1. P2 Pt2 Y1 (space group P4/nmm, tetragonal): PBEsol V/N 17 A^3/atom
2. Cl1 I1 Pb1 (space group Pnma, orthorhombic): rev-vdW-DF2 (remark: doubtful: two programs disagree under rev-vdW-DF2) V/N 30 A^3/atom